Computed values

| formula | symmetry | system | theory | remark | result | experimental value |
|---|---|---|---|---|---|---|
| ErAlB2O6 | R-3 | - | r²SCANh | - | net magnetization 0.30 μB per atom | - |
| C20H8Cl4N2 | P21/c, #14 | at 4 GPa | HISS | - | computed minimum direct energy gap 0.823 eV | - |
| Sr3Al2O6 | I4/mmm | - | revPBE0 | - | computed minimum direct energy gap 4.636 eV | Sr3Al2O6 (Pa-3): band gap 6.3 eV |
| AlGaIn2O6 | Cm, #8 | +1% biaxial strain in the (010) plane | mBJ | - | computed energy gap 3.67 eV | - |
| AlTlCs2Cl6 | Fm-3m, #225 | +1.5% biaxial strain in the (111) plane, other dimensions held | PBEsol | doubtful | conduction-band effective mass 0.44 m_0 | - |
| GaCu4Y5 | P4/mmm, #123 | at 2 GPa | MACE-MPA-0 (machine-learned potential) | - | average volume per atom 21.1 Å3/atom | - |
| Ni6Rh3V2Ta | C2/m, #12 | - | r2SCAN | - | near-Fermi-level density of states (DOS, window half-width ≈ 0.4 eV) 0.843 states/eV per atom | - |
| alpha-titanium | - | - | PBEsol | - | lowest optical phonon frequency at Γ (imaginary shown as negative) 126.5 cm⁻¹ | - |
| Sc2SrS4 | I422, #97 | - | MVS | - | conduction-band effective mass 0.85 m_0 | - |
| PtSnTiS6 | R3, #146 | - | TASK | doubtful | conduction-band effective mass 1.32 m_0 | - |
| Hf6NO | P-3, #147 | +2% biaxial strain in the (0001) plane | PET-MAD-S 1.6 (machine-learned potential) | - | average volume per atom 17.6 Å3/atom | - |
| MoW2S6 | P-6m2, #187 | - | r²SCAN+D3(BJ) | - | enthalpy of formation -1.01 eV/atom | - |